Simulation summary

[r2SCAN meta-GGA] BeAl2SiN4 (I-4), (112) surface: surface formation energy = 3.0 J/m²
[r2SCAN meta-GGA] half-Heusler MnIrSb (211): surface formation energy = 1.4 J/m²
[r²SCAN+U] MnTcO3 (120) (Pnma): surface formation energy = 1.8 J/m²
[r2SCAN meta-GGA] Sr2Ir3Sb (10-17) (R-3m): surface formation energy = 0.8 J/m²
[r2SCAN meta-GGA] HfZrCu (P4/nmm), (111) surface: surface formation energy = 2.1 J/m²
[DFT (PBEsol)] HfZnGa2 (100) (P4/mmm): surface formation energy = 1.5 J/m²
[r2SCAN meta-GGA] HfTi2N3 (P-3m1), (01-13) surface: surface formation energy = 1.9 J/m²
[r2SCAN meta-GGA] Hf2Mo3Si (21-30) (P63/mmc): surface formation energy = 2.6 J/m²
[DFT (PBEsol)] CaGa2O4 (monocalcium gallate) (Pnma), (130) facet: surface formation energy = 0.9 J/m²
[r²SCAN+rVV10] WBSe3 (0001) (R-3m): surface formation energy = 0.2 J/m²
[r²SCAN+rVV10] GeSb2Te4 (GST-124) (C2/m), (10-1) facet: surface formation energy = 0.3 J/m²
[r²SCAN+rVV10] LaBN2 (Cmc21), (150) surface: surface formation energy = 1.4 J/m²
[r2SCAN meta-GGA] BaMg4SnBi2 (10-17) (R-3m): surface formation energy = 0.5 J/m²
[r2SCAN meta-GGA] CoNi (I41/amd), (112) surface: surface formation energy = 2.3 J/m²
[r2SCAN meta-GGA] MgGaAlO4 (100) (P4122): surface formation energy = 1.8 J/m²
[r²SCAN+rVV10] Zn4Ga2Te5 (I41/amd), (100) surface: surface formation energy = 0.6 J/m²
[r²SCAN+U] K5CuO2(O2) (Cc), (001) surface (remark: may be polar): surface formation energy = 0.4 J/m²
[r2SCAN meta-GGA] ordered Sr0.75Ca0.25B2O4 (1-10) (P-1): surface formation energy = 0.7 J/m²
[r2SCAN meta-GGA] Rb3Te (121) (Pnma): surface formation energy = 0.1 J/m²
[r2SCAN meta-GGA] HfZrNbAl (011) (Amm2): surface formation energy = 1.9 J/m²
[r2SCAN meta-GGA] Pb3MoO6 (P21/m), (10-2) surface: surface formation energy = 0.3 J/m²
[r²SCAN+rVV10] Ta4SiAs3 (Pmm2), (013) surface: surface formation energy = 2.1 J/m²
[r2SCAN meta-GGA] Cs2HgZn2GeTe6 (20-1) (C2/c) (remark: perhaps lowered by a distortion): surface formation energy = 0.3 J/m²
[r²SCAN+rVV10] CdAs4 (203) (P41212) (remark: may be polar): surface formation energy = 0.7 J/m²
[r²SCAN+U] Cu3Ta7O19 (1-10) (P-1): surface formation energy = 1.2 J/m²
[r2SCAN meta-GGA] CaLuHf2N4 (110) (Imma): surface formation energy = 1.3 J/m²
[r2SCAN meta-GGA] WRu3 (P-6m2), (10-10) surface: surface formation energy = 2.9 J/m²
[r2SCAN meta-GGA] GaO (gallium(II) oxide) (Pbca), (001) facet: surface formation energy = 1.1 J/m²
[DFT (PBEsol)] KMgPO4 (magnesium potassium phosphate) (P63), (0001) facet (remark: may be polar): surface formation energy = 0.6 J/m²
[r2SCAN meta-GGA] CoGaO3 (100) (C2/m), without spin polarization: surface formation energy = 1.2 J/m²
[r2SCAN meta-GGA] Ca4LuO(BO3)3 (Cm), (20-1) surface: surface formation energy = 0.8 J/m²
[r²SCAN+rVV10] Ba4PtSb2 (101) (I-42d) (remark: may be polar): surface formation energy = 0.7 J/m²